Simulation summary

Task: estimate the a mean-field microkinetic model on rev-vdW-DF2 (worse than guessing on published processes) result for thermal ALD of NiSi2 on Si-terminated NiSi2(111) from Ni(Me-amd)2, then SiH4, then H2 (doses: 10 Pa for 2 s then 100 Pa for 10 s then 100 Pa for 10 s, with 5 s purges, Me-amd: N,N'-dimethylacetamidinate) (remark: this model missed its lab check; growth from the precursor alone may be false; the precursor already loosens a ligand as it lands; the model has no sink for the precursor's carbon, so any that stays limits growth; saturation is unsure, as dense layers rebuild the surface; no growth of NiSi2, with solid C favoured; that may be false, as this functional puts deposition too far uphill; not yet steady).
Answer: net growth per cycle of nickel at a deposition temperature of 200 °C 0.14 atoms/nm² and net growth per cycle of silicon at a deposition temperature of 200 °C 0.071 atoms/nm²

Task: estimate the a mean-field microkinetic model on r2SCAN+rVV10//rev-vdW-DF2 (worse than guessing on published processes) result for thermal ALD of NiSi on Ni/Si-terminated NiSi(111) from NiCp(NO), then Si2Cl6, then H2 (doses: 10 Pa for 2 s then 100 Pa for 10 s then 100 Pa for 10 s, with 5 s purges) (remark: this model missed its lab check; the model has no sink for the precursor's carbon, so any that stays limits growth; saturation is unsure, as dense layers rebuild the surface; no growth of NiSi, with solid Si3N4 favoured; that may be false, as this functional puts deposition too far uphill; not yet steady).
Answer: net growth per cycle of nickel at a deposition temperature of 100 °C 0.00 atoms/nm² and net growth per cycle of silicon at a deposition temperature of 100 °C 0.00 atoms/nm²

Task: estimate the a mean-field microkinetic model on rev-vdW-DF2 (worse than guessing on published processes) result for thermal ALD of Ni2Si on Ni-terminated δ-Ni2Si(100) (axes b < a < c) from Ni(EtCp)2, then SiHCl3, then H2 (doses: 10 Pa for 2 s then 100 Pa for 10 s then 100 Pa for 10 s, with 5 s purges) (remark: this model missed its lab check; growth from the precursor alone may be false; the model has no sink for the precursor's carbon, so any that stays limits growth; by-products leave only because the model's crowding weakens their binding; self-limited growth; the amount may depend on the film's assumed reach; growth that counts as self-limited may still rise with the dose).
Answer: net growth per cycle of nickel at a deposition temperature of 400 °C 25 atoms/nm² and net growth per cycle of silicon at a deposition temperature of 400 °C 12 atoms/nm²